Compound, Case, Theory, Remark, Result
gas-phase reaction RhCp(CO)(py) → RhCp(CO) + pyridine, py: pyridine, PBE0-D3(BJ), not checked against measurements; a ground state's spin is unsure, bond dissociation enthalpy at 298 K 148.6 kJ/mol; reaction entropy at 298 K and 1 bar 170 J/(mol K)
gas-phase reaction ZnClBr → ZnBr + Cl, -, CCSD(T)//PBE0-D3(BJ), -, bond dissociation enthalpy at 298 K 429.7 kJ/mol
gas-phase reaction ZrCl3(OiPr) → ZrCl2(OiPr) + Cl, -, ωB97M-V//PBE0-D3(BJ), not checked against measurements, bond dissociation enthalpy at 298 K 486.3 kJ/mol; Gibbs energy of reaction at 298 K and 1 bar 445 kJ/mol; Gibbs energy of reaction at 500 K and 1 bar 416 kJ/mol; Gibbs energy of reaction at 700 K and 1 bar 387 kJ/mol
gas-phase reaction Ge(tBu)Cl3 → GeCl3 + tBu, -, ωB97M-V//PBE0-D3(BJ), -, bond dissociation enthalpy at 298 K 303.9 kJ/mol; Gibbs energy of reaction at 298 K and 1 bar 241 kJ/mol; Gibbs energy of reaction at 500 K and 1 bar 198 kJ/mol; Gibbs energy of reaction at 700 K and 1 bar 156 kJ/mol
gas-phase reaction GaMe2(OSiH3) → GaMe2 + OSiH3, -, ωB97M(2)//PBE0-D3(BJ), not checked against measurements, bond dissociation enthalpy at 298 K 484.9 kJ/mol
gas-phase reaction GeH3Et → GeH3 + Et, -, r2SCAN-D4//PBE0-D3(BJ), -, bond dissociation enthalpy at 298 K 283.3 kJ/mol
gas-phase reaction LaCp2(tBu) → LaCp2 + tBu, -, ωB97M-V//PBE0-D3(BJ), not checked against measurements, bond dissociation enthalpy at 298 K 239.1 kJ/mol; Gibbs energy of reaction at 298 K and 1 bar 181 kJ/mol; Gibbs energy of reaction at 500 K and 1 bar 141 kJ/mol; Gibbs energy of reaction at 700 K and 1 bar 102 kJ/mol
the gas-phase reaction BMe2(OCH2CF3) → BMe2 + OCH2CF3, -, r2SCAN-D4//PBE0-D3(BJ), not checked against measurements, bond dissociation enthalpy at 298 K 539.5 kJ/mol
gas-phase reaction TaMe → Ta + Me, -, ωB97M(2)//PBE0-D3(BJ), spin-orbit coupling is treated only roughly, bond dissociation enthalpy at 298 K 216.4 kJ/mol
gas-phase reaction Zn(iPr-amd)2 → Zn(iPr-amd) + iPr-amd, "iPr-amd: N,N'-diisopropylacetamidinato", PBE0-D3(BJ), not checked against measurements, bond dissociation enthalpy at 298 K 364.0 kJ/mol; reaction entropy at 298 K and 1 bar 216 J/(mol K)
gas-phase reaction Y(iPr)3 → Y(iPr)2 + iPr, -, r2SCAN-D4//PBE0-D3(BJ), not checked against measurements, bond dissociation enthalpy at 298 K 224.9 kJ/mol
gas-phase reaction Cu(tfac) → Cu + tfac, tfac: trifluoroacetylacetonato, ωB97M-V//PBE0-D3(BJ), not checked against measurements, bond dissociation enthalpy at 298 K 346.0 kJ/mol; Gibbs energy of reaction at 298 K and 1 bar 303 kJ/mol; Gibbs energy of reaction at 500 K and 1 bar 274 kJ/mol; Gibbs energy of reaction at 700 K and 1 bar 245 kJ/mol